1. tetragonal ordered Si0.125Ge0.875 [P-4m2, no. 115], +1.5% strain applied along the [001] axis: MGGAC calculated minimum direct energy gap 1.342 eV
2. monoclinic YSc2Al2N5 [C2/m, no. 12], +0.5% biaxial strain parallel to (001): DFT-HSE06 calculated minimum direct energy gap 2.256 eV
3. Cs2KRbMg2Cd2Sb4 [Fmm2], +2.4% uniaxial strain along [100]: DFT-HSE06 calculated minimum direct energy gap 0.787 eV, hole eff. mass (directional harmonic avg.) 0.393 m_0, ΔE vs. the undeformed cell 2.653 meV per atom, longitudinal stress in uniaxial tension (+) or compression (−) 0.976 GPa
4. monoclinic C5FeS5 [C2/c, no. 15]: TPSSh calculated minimum direct energy gap 2.808 eV
5. orthorhombic Na2H11PO8 [Pmn21, no. 31], -1.5% strain applied along the [100] axis: CAM-B3LYP calculated minimum direct energy gap 10.44 eV
6. rhombohedral RbCl3 [R-3m, no. 166], cell parameters taken from KCl3: vdW-DF-cx calculated minimum direct energy gap 2.716 eV
7. Ga2F3 [C2/m], at 16 GPa: PBEsol0 calculated minimum direct energy gap 4.091 eV
8. C5H10N10O2 [P-1]: DD-RSH-CAM calculated minimum direct energy gap 7.286 eV
9. Na4Ba2SrCaBi4 [C2/m]: DD-RSH-CAM calculated minimum direct energy gap 0.459 eV
10. monoclinic C6H8O5 [P2/c, no. 13], under 1 GPa: HSE06+D3 calculated minimum direct energy gap 4.295 eV
11. half-Heusler TiPtGe [F-43m], -0.75% uniaxial strain along [110]: rSCAN calculated minimum direct energy gap 1.922 eV
12. tetragonal ordered PbZr0.5Ti0.5N2 [P4mm, no. 99], cell parameters taken from Ba2ZrTiN4: DFT-HSE06 calculated minimum direct energy gap 0.999 eV, hole eff. mass (directional harmonic avg.) 0.303 m_0